- tetragonal IrRuSc2 (space group P4/mmm): PBEsol compression modulus 170 GPa
- tetragonal C3N3NbTi5 (space group P4mm): PET-MAD-S 1.6 (machine-learned potential) lowest ω_opt(Γ) (< 0 if imaginary) 115.6 cm⁻¹
- rhombohedral Br6KSr2Tl (space group R3): PBEsol C33 19.73 GPa, C44 7.36 GPa, polycrystalline Poisson's ratio ν (Hill average) 0.369, longitudinal wave speed c_L in a polycrystal 2.582 km/s, transverse acoustic velocity v_T in polycrystalline form 1.176 km/s, elastic-constant Debye temperature T_D 117.8 K
- monoclinic AlI6Rh (space group C2): SevenNet-0+D3(BJ) (machine-learned potential) lowest ω_opt(Γ) (< 0 if imaginary) 40.30 cm⁻¹
- YScAs2O8 (space group I-4m2): HSE06+BSE E_B of the lowest-lying direct exciton 0.952 eV, BSE refractive index at 589 nm 1.930
- CaPd2Sn (space group R-3m), +1.5% uniaxial strain along [1-100]: r2SCAN (remark: without LO-TO splitting) maximum zone-center phonon frequency (no LO-TO splitting) 216 cm⁻¹
- rhombohedral AlGa2Sb5Tl2 (space group R3m): PET-OMAD-S (machine-learned potential) lowest ω_opt(Γ) (< 0 if imaginary) 18.97 cm⁻¹
- tetragonal Hg2SiTe4 (space group I-42m): r2SCAN average volume per atom 34.7 Å³/atom
- NaSiH (space group P21/m): r2SCAN average volume per atom 16.8 Å³/atom
- tetragonal Bi4KMg4Rb3 (space group I4mm): HSE06 E_form -0.58 eV/atom
- 3C-AlN, at 3 GPa: r2SCAN directionally averaged lattice thermal conductivity κ_L at 300 K 335.8 W/m·K, orientation-averaged phonon thermal conductivity at 300 K for isotopically pure material 336.5 W/m·K [measured: AlN (wurtzite, P63mc) at ambient pressure: thermal conductivity = 2.85 W/(cm K), or 285 W/(m K) (300 K, highest measured value)]
- rhombohedral S3Se3Sn2Zr (space group R3): rVV10 average volume per atom 25.6 Å³/atom
- orthorhombic CGe3Si2 (space group Imm2): r2SCAN unit-cell edge length a 3.681 Å, lattice parameter b 11.12 Å, lattice constant c 5.240 Å, density 4.430 g/cm^3, average nearest-neighbor distance 2.141 Å, minimum first-shell distance around Ge 2.000 Å
- tetragonal MoPdTa4 (space group P4/mmm): vdW-DF3-opt1 density of states N(E) averaged over approximately E_F ± 0.2 eV 0.926 states/eV per atom
- Ti4NiPt3Ge4 (space group P-43m): PBEsol reciprocal of the direction-averaged inverse hole effective mass 0.702 m₀, shear modulus (VRH average) 70.14 GPa, aggregate Young's modulus Y (VRH) 184.4 GPa, highest zone-center phonon frequency of the computed cell 299.8 cm⁻¹, formation energy referenced to the F-43m phases of TiPtGe and TiNiGe 13.75 meV atom⁻¹, polycrystalline Poisson's ratio ν (Hill average) 0.314
- orthorhombic BGa2P3 (space group Imm2): M11-L reciprocal of the direction-averaged inverse hole effective mass 0.266 m₀